First-principles data

Q: What does r2SCAN give for BiRu2O6 (P-31m, trigonal)?
A: The mean combined spin moment of each Ru atom and the polarization it induces is 2.36 Bohr magnetons.

Q: What does r2SCAN give for Ta2W2O11 (C2)?
A: The theoretical density is 5.25 g/cm³.

Task: estimate the r²SCAN+rVV10 result for Rb2AgNbSe4 (Fddd, orthorhombic).
Answer: me*[100] 1.9 m_e, electron m* (∥ b) 2.5 m_e and electron effective mass along c 8.6 m_e

Task: estimate the r2SCAN result for FePd9Sn2 (P4/mmm, tetragonal).
Answer: density of states at the Fermi level 0.46 per eV per atom